{"compound": "Tl2U2O7", "space_group": "Imma", "method": "HSE06", "calculated bandgap energy [eV]": 3.40}
{"compound": "TlZnBr3", "space_group": "P2_12_12_1", "method": "HSE06", "calculated bandgap energy [eV]": 4.71}
{"compound": "NaLuTe2", "space_group": "P-3m1", "method": "HSE06", "calculated bandgap energy [eV]": 1.97}
{"compound": "zircon-type thorium silicate", "method": "HSE06", "calculated bandgap energy [eV]": 6.94}